DFT results

At the r2SCAN shifted to the HSE06 gap level, BaBiAsO6 (space group P312, #149) shows a direct absorption onset at α = 1 μm⁻¹ of 3.63 eV, a calculated E_onset − Eg of 0.44 eV, a direct absorption onset at α = 10 μm⁻¹ of 4.04 eV, a direct contribution to the absorption coefficient at 589 nm of 0.00 per μm and an ideal solar cell efficiency for a 0.5 μm thick absorber with direct absorption only of 1.2 %.

According to r2SCAN shifted to the HSE06 gap with spin–orbit coupling, Ba3Ir2H12 (space group P-3m1, #164) has a direct absorption onset at α = 1 μm⁻¹ of 4.26 eV, a calculated E_onset − Eg of 0.18 eV, a direct absorption onset at α = 10 μm⁻¹ of 4.92 eV, a direct contribution to the absorption coefficient at 589 nm of 0.00 per μm and an ideal solar cell efficiency for a 0.5 μm thick absorber with direct absorption only of 0.0 %.

At the r2SCAN+rVV10 shifted to the HSE06 gap level, BiSF (space group Pnma, #62) shows a direct absorption onset at α = 1 μm⁻¹ of 2.87 eV, a calculated E_onset − Eg of 0.19 eV, a direct absorption onset at α = 10 μm⁻¹ of 3.35 eV, a direct contribution to the absorption coefficient at 589 nm of 0.00 per μm and an ideal solar cell efficiency for a 0.5 μm thick absorber with direct absorption only of 5.7 %.

According to r2SCAN+U shifted to the HSE06 gap, Ba4FeNbO8 (space group P21/c, #14) has a direct absorption onset at α = 1 μm⁻¹ of 4.33 eV, a calculated E_onset − Eg of 0.36 eV, a direct absorption onset at α = 10 μm⁻¹ of 4.94 eV, a direct contribution to the absorption coefficient at 589 nm of 0.00 per μm and an ideal solar cell efficiency for a 0.5 μm thick absorber with direct absorption only of 0.0 %.